First-principles data

[r2SCAN meta-GGA] Co₅Ga₄ in I4/mmm: net spin moment = 0.31 Bohr magnetons per atom
[r2SCAN meta-GGA] YTh₂O₂Se₃ in I4/mmm: rigidity modulus = 45 GPa, tensile modulus = 117 GPa
[r2SCAN meta-GGA] CoPd₅Ge₃(010) slab in Amm2: surface energy σ = 1.30 J/m^2
[r²SCAN+U] NiIn₂O₅ in P2₁/c: volumetric mass density = 6.77 g/cm³, E_hull (compound itself excluded from the hull) = 249 meV/atom
[r2SCAN meta-GGA] Au₂ScRuO₆ in Pmma: formation energy per atom = -1.31 eV/atom
[HSE06 hybrid DFT] Cr₂SiO₄ (chromium(II) orthosilicate) in Fddd: calculated band gap = 4.11 eV
[r²SCAN+rVV10] Co₃P₄ in C2/m: volumetric mass density = 5.95 g/cm³, cohesive energy Ec = 4.62 eV/atom, N(EF) = 0.324 per eV per atom
[r2SCAN meta-GGA] Ag2NbO3 in C2/m: net spin moment = 0.00 Bohr magnetons per atom
[PBEsol-1/2] InAl₂As₃ in Imm2: bandgap calculated with the PBEsol-1/2 method = 2.16 eV
[r²SCAN+rVV10] Pm₃TlN in Pm3̄m: volume = 24.3 Å^3/atom
[r²SCAN+rVV10] BiRuTaO₇ in P2₁: formation energy per atom = -1.80 eV/atom
[r2SCAN meta-GGA] CsRe₄O₁₂ in Im3̄m: rigidity modulus = 139.6 GPa, tensile modulus = 352 GPa
[r²SCAN+rVV10] NiFe₂Se₃ in Cmme: volumetric mass density = 5.66 g/cm³, E_hull (compound itself excluded from the hull) = 24 meV/atom, cohesive energy Ec = 4.15 eV/atom, N(EF) = 0.26 per eV per atom
[r²SCAN+U+rVV10] Cu₂CoSbO₅ in P1̄: volumetric mass density = 6.36 g/cm³, N(EF) = 0.096 per eV per atom
[r2SCAN meta-GGA] SrCdFe₂O₆ in R32: volume = 10.9 Å^3/atom
[r2SCAN meta-GGA] Li₁₉Sc₄RhGa₈ in F4̄3m: net spin moment = 0.00 Bohr magnetons per atom